- hexagonal AgNi2In (P63/mmc, no. 194): HSE06 electronic DOS in a window of about ±0.2 eV centered on the Fermi energy 0.364 states/eV per atom
- tetragonal Pd2PtSn (P4/mmm, no. 123), -4.5% biaxial (001) strain at constant perpendicular cell length: HISS (remark: doubtful: the average over energy may be far from the value at the Fermi level itself, and can even change the other way) electronic DOS in a window of about ±0.2 eV centered on the Fermi energy 0.209 states/eV per atom
- SrSb (Immm): vdW-DF3-opt2 electronic DOS in a window of about ±0.2 eV centered on the Fermi energy 0.245 states/eV per atom, average electron speed at the Fermi level 3.672 10⁵ m/s
- Mo2GaC (R3m): LDA electronic DOS in a window of about ±0.2 eV centered on the Fermi energy 0.542 states/eV per atom, average electron speed at the Fermi level 4.412 10⁵ m/s
- tetragonal RuNi3Ge2 (P4mm, no. 99): HSE06 electronic DOS in a window of about ±0.2 eV centered on the Fermi energy 0.397 states/eV per atom
- C49 HfGe2, ε_[001] = -1%, uniaxial: mTASK electronic DOS in a window of about ±0.2 eV centered on the Fermi energy 0.250 states/eV per atom
- ScZrIr2 (P4/mmm): HISS+SOC electronic DOS in a window of about ±0.2 eV centered on the Fermi energy 0.291 states/eV per atom, average electron speed at the Fermi level 7.090 10⁵ m/s
- hexagonal CrN (P-62m, no. 189): r2SCAN-L electronic DOS in a window of about ±0.2 eV centered on the Fermi energy 0.540 states/eV per atom, spin polarization ratio near the Fermi energy 66.59 %, largest single-site spin moment (m_max) 1.322 μ_B; vs experimental value: CrN (phase not stated): ordered moment = 2.4 μB (for Cr, 77 K)
- orthorhombic WMo3 (Immm, no. 71): PBEsol electronic DOS in a window of about ±0.2 eV centered on the Fermi energy 0.567 states/eV per atom, average electron speed at the Fermi level 7.047 10⁵ m/s, direction-averaged Drude plasma frequency 8.204 eV, direction-averaged ρλ 6.572 10⁻¹⁶ Ω m²
- cubic W2CrFe (Fm-3m, no. 225), with the lattice vectors of Ta2CrFe: WC (remark: doubtful: the run may have ended in a false, metastable or unconverged electronic or spin state) electronic DOS in a window of about ±0.2 eV centered on the Fermi energy 1.631 states/eV per atom
- trigonal HfTi2NbN4 (P3m1, no. 156): LDA electronic DOS in a window of about ±0.2 eV centered on the Fermi energy 0.434 states/eV per atom
- CsCl-type PdAl: r2SCAN (remark: doubtful: two programs disagree under PBEsol) electronic DOS in a window of about ±0.2 eV centered on the Fermi energy 0.298 states/eV per atom, average electron speed at the Fermi level 10.49 10⁵ m/s, direction-averaged Drude plasma frequency 8.290 eV, direction-averaged ρλ 8.070 10⁻¹⁶ Ω m²
- trigonal ZrPt2Se6 (P-3m1, no. 164): HSE06+D3(BJ) electronic DOS in a window of about ±0.2 eV centered on the Fermi energy 0.100 states/eV per atom, shear modulus (VRH average) 42.21 GPa, VRH Young's modulus 102.5 GPa, C11 176.8 GPa, C12 48.31 GPa, C13 28.90 GPa
- tetragonal FeCoNi2 (P4/mmm, no. 123), (001) in-plane biaxial strain of -2%: r2SCAN+SOC electronic DOS in a window of about ±0.2 eV centered on the Fermi energy 0.528 states/eV per atom, largest single-site spin moment (m_max) 2.972 μ_B, maximum on-site orbital magnetic moment (absolute value) 0.065 μ_B
- tetragonal CaAu2Ge2 (I4/mmm, no. 139): PBEsol electronic DOS in a window of about ±0.2 eV centered on the Fermi energy 0.300 states/eV per atom, direction-averaged Drude plasma frequency 5.812 eV, Drude ħω_p (ab-plane component) 5.147 eV, free-carrier plasma energy in the c direction 6.953 eV, direction-averaged ρλ 14.03 10⁻¹⁶ Ω m², basal-plane resistivity scaling figure of merit (ρ0λ) 17.24 10⁻¹⁶ Ω m²
- tetragonal Hf2WAg (P4/mmm, no. 123): HSE06 electronic DOS in a window of about ±0.2 eV centered on the Fermi energy 0.611 states/eV per atom, average electron speed at the Fermi level 4.905 10⁵ m/s
- CGe7 (Pmm2): GFN1-xTB (tight binding) electronic DOS in a window of about ±0.2 eV centered on the Fermi energy 0.059 states/eV per atom
- tetragonal BaMg2PtAu (I4mm, no. 107): PBEsol electronic DOS in a window of about ±0.2 eV centered on the Fermi energy 0.414 states/eV per atom, shear modulus (VRH average) 21.04 GPa, VRH Young's modulus 56.57 GPa, C11 79.60 GPa, C12 44.86 GPa, C13 51.58 GPa
- orthorhombic HfTaGa (Fmmm, no. 69): PBEsol electronic DOS in a window of about ±0.2 eV centered on the Fermi energy 0.404 states/eV per atom, shear modulus (VRH average) 107.8 GPa, VRH Young's modulus 265.4 GPa, direction-averaged Drude plasma frequency 3.137 eV, direction-averaged ρλ 23.13 10⁻¹⁶ Ω m², polycrystalline Poisson's ratio ν (Hill average) 0.231
- monoclinic Sc4PAsBi2 (P2/m, no. 10), at 0.5 GPa: MS2 electronic DOS in a window of about ±0.2 eV centered on the Fermi energy 0.250 states/eV per atom
- B33 HfNi: LDA electronic DOS in a window of about ±0.2 eV centered on the Fermi energy 0.621 states/eV per atom, average electron speed at the Fermi level 3.332 10⁵ m/s
- tetragonal MgSc2CAs (P4/mmm, no. 123), with the lattice vectors of MgSc2CSb: optB86b-vdW electronic DOS in a window of about ±0.2 eV centered on the Fermi energy 0.432 states/eV per atom
- orthorhombic Ti3Ga5 (Pmmm, no. 47): vdW-DF3-opt1 electronic DOS in a window of about ±0.2 eV centered on the Fermi energy 0.519 states/eV per atom
- tetragonal LaZnSi (I41md, no. 109): PBEsol electronic DOS in a window of about ±0.2 eV centered on the Fermi energy 0.746 states/eV per atom, shear modulus (VRH average) 58.84 GPa, VRH Young's modulus 142.6 GPa, C11 143.3 GPa, C12 50.84 GPa, C13 44.80 GPa
- orthorhombic Zr3Ru (Immm, no. 71): r2SCAN+D3(BJ)+SOC electronic DOS in a window of about ±0.2 eV centered on the Fermi energy 0.909 states/eV per atom, average electron speed at the Fermi level 3.504 10⁵ m/s
- orthorhombic Sc3Pt2Al (Immm, no. 71), (001) in-plane biaxial strain of -2%: PBEsol electronic DOS in a window of about ±0.2 eV centered on the Fermi energy 0.636 states/eV per atom, strain energy Es 8.089 meV/atom, direction-averaged in-plane stress σip (positive for tension) -3.714 GPa
- tetragonal Ba2MnO2Cl2 (I4/mmm, no. 139): PBEsol+SOC (remark: not the ground state) electronic DOS in a window of about ±0.2 eV centered on the Fermi energy 0.280 states/eV per atom, largest single-site spin moment (m_max) 4.171 μ_B, maximum on-site orbital magnetic moment (absolute value) 0.007 μ_B
- hexagonal Ta4SnC2As (P-6m2, no. 187): rev-vdW-DF2 electronic DOS in a window of about ±0.2 eV centered on the Fermi energy 0.414 states/eV per atom
- orthorhombic NiSi2P3 (Imm2, no. 44), ε_[100] = +1%, uniaxial: PBEsol electronic DOS in a window of about ±0.2 eV centered on the Fermi energy 0.245 states/eV per atom, strain energy Es 0.771 meV/atom, uniaxial stress σ (positive in tension) 1.291 GPa
- orthorhombic Ta3NbRh4In2 (Amm2, no. 38): rev-vdW-DF2 electronic DOS in a window of about ±0.2 eV centered on the Fermi energy 0.761 states/eV per atom
- tetragonal Hf3Te2 (I4/mmm, no. 139): r2SCAN-L electronic DOS in a window of about ±0.2 eV centered on the Fermi energy 0.464 states/eV per atom
- hexagonal Zr3Pt2RhZn3 (P-62m, no. 189): PBEsol electronic DOS in a window of about ±0.2 eV centered on the Fermi energy 0.662 states/eV per atom, shear modulus (VRH average) 45.08 GPa, VRH Young's modulus 123.3 GPa, C11 243.6 GPa, C12 136.9 GPa, C13 143.2 GPa